ZnAg3La4 [P4/mmm, #123] | hybrid DFT (HSE06) | formation energy -0.29 eV per atom
Mo7Ta [Cmmm, #65] | DFT-PBEsol | formation energy -0.06 eV per atom
Nb2TaGe6 [C222, #21] | hybrid DFT (HSE06) (remark: doubtful: it includes the strain energy of another functional's geometry) | formation energy -0.37 eV per atom
Mo2ZrN [P4/nmm, #129] | PET-OMAD-S (machine-learned potential) | formation energy -0.95 eV per atom
Ag3NiCu2Sn2 [Amm2] | DFT (r2SCAN) | formation energy 0.12 eV per atom
KNaTl2O2 [Cm] | DFT (r2SCAN) | formation energy -1.07 eV per atom
Sc4Bi2AsTe [Cmmm] | DFT (LDA) (remark: doubtful: it includes the strain energy of another functional's geometry) | formation energy -1.06 eV per atom
Co2LaGe2 [I4/mmm, #139] | hybrid DFT (HSE06) (remark: doubtful: it includes the strain energy of another functional's geometry) | formation energy -0.42 eV per atom
SnPt6Mg [P4/mmm, #123] | DFT-PBEsol | formation energy -0.50 eV per atom
Ga2Te3 [C2/m] | rVV10 | formation energy -0.19 eV per atom; vs experiment: Ga2Te3 (F-43m): formation enthalpy -199 kJ/mol (298 K, calorimetry)
ZrLiKF6 [P312, #149] | hybrid DFT (HSE06) | formation energy -3.57 eV per atom
TiOs2Pb [Fm-3m] | RPA@r²SCAN | formation energy 0.14 eV per atom
ordered Sn0.25Si0.375Ge0.375 [Cm, #8] | DFT (LDA) | formation energy 0.06 eV per atom
CuGePTe [R3m] | SevenNet-0 (machine-learned potential) | formation energy -0.06 eV per atom
RbLi2As [R-3m] | DFT-PBEsol | formation energy -0.57 eV per atom
Sn3IrCa [I4mm, #107] | DFT-PBEsol | formation energy -0.42 eV per atom
ordered Ga0.875Al0.125Te [P3m1, #156] | rVV10 | formation energy -0.34 eV per atom
ZnAgCdPt [P4mm, #99] | vdW-DF3-opt2 | formation energy -0.15 eV per atom
BeCd3Te4 [I-42m] | N12 | formation energy -0.33 eV per atom
TlCs2Cl3 [Immm, #71] | DFT-PBEsol | formation energy -1.67 eV per atom
Ti2Nb2CN3 [Pm, #6] | DFT-PBEsol | formation energy -1.15 eV per atom
Cu2Rh2ScHfSi4 [C222, #21] | DFT (r2SCAN) | formation energy -0.73 eV per atom
Rh6Os3NbTa2 [C2/m, #12] | vdW-DF (remark: doubtful: it includes the strain energy of another functional's geometry) | formation energy -0.37 eV per atom
ordered PtSSe0.5Te0.5 [Pm, #6] | HSE06+D3(BJ) | formation energy -0.48 eV per atom